First-principles data

α-cristobalite SiO2(101) with 4.9 NH2 per nm², surface O atom (bonded to 2 Si; 1.9 Å below the surface's top heavy atom; one of 20 alike) | r2SCAN+rVV10 (remark: one of several forms of this termination; the surface is metastable, as it has a lower form) | r(O-Si): 1.62 angstrom
an O vacancy holding one H in amorphous InGaZnO4 (cooled at 3 K/ps), mean over sites | r2SCAN (remark: a learned potential made the glass; not checked against measurements) | vacancy-filling energy per H relative to H2 gas, with charge 0 empty and +1 filled and the Fermi energy at the conduction-band minimum (negative if favorable): -0.58 eV | vacancy-filling energy per H relative to H2 gas, with charge +2 empty and +1 filled and the Fermi energy at the conduction-band minimum (negative if favorable): -0.49 eV
W/o-Hf0.5Zr0.5O2/W stack in short circuit ((001)-oriented Pca2_1 film, (110)-oriented metal), 8 cation planes thick, ordered alloy, bcc W strained to fit the film, abrupt single-domain model, polarization counted from cubic fluorite, with 1 O added for each outermost cation at its top interface, at the top electrode | r2SCAN+rVV10 (remark: this method missed its lab check; includes any change in the interface's bonding) | change in electron Schottky barrier height on polarization reversal (P away from minus toward the electrode): 0.71 eV | switching-induced shift of the electron injection barrier, extrapolated to a thick film (P away from minus toward the electrode): 0.73 eV | screening length λ_eff: 0.059 angstrom
ferroelectric LiNbO3 (space group R3c), Al on Li's site | DD-RSH-CAM | full width at half maximum of the emission band at 300 K for hole capture at charge +1: 0.69 eV
wurtzite AlN with Gd on 8.33% of the cation sites, (0001) film at +3% biaxial strain, one quasi-random Al44Gd4N48 cell | r2SCAN (remark: the same calculation in HSE06 missed its lab check; 4f levels left out) | theoretical energy band gap (counting any defect levels): 3.86 eV
AlN, native N interstitial next to a Si atom occupying an Al lattice site, charge 0, atom: Si with 4 N at 1.65 to 1.77 Å, part of the defect | r2SCAN | ground-state partial charge on silicon from Bader analysis: 3.02 e
Al at the (11-23)[1-100] symmetric tilt grain boundary in hcp Ru, substituting for Ru 0.6 Å from the boundary plane, one solute atom per 0.83 nm² | r2SCAN (remark: this method missed its lab check) | segregation energy from substitutional solution in bulk ruthenium (negative when the solute is bound): -0.70 eV
amorphous Al2O3 with 7.2 OH/nm², reaction [C2H3O2]* + MoOF4 → F* + [C2H3O2]MoOF3* at a full inhibitor layer of acetic acid (bound by AcOH + OH* → C2H3O2* + H2O; 5.4 per nm²), less one molecule per cell,, 1.11 nm² supercell, gas pressure 10 Pa | transition-state theory on r2SCAN+rVV10 (remark: not checked against measurements; an unconfirmed saddle; one patch of a glass that a learned potential made; the reference layer relaxed to a lower form; the slab has a lower form; with estimated vibrations) | log10 of the prefactor of the reaction from the adsorbed state in s⁻¹ at 400 °C: 13.2 | log10 of the rate constant from the adsorbed state in s⁻¹ at 400 °C: 6.9